{"compound": "SiGe", "space_group": "P3m1", "system": "+0.75% biaxial strain in the (0001) plane", "method": "DFT-PBEsol", "cell volume per atom [Å³/atom]": 21.7}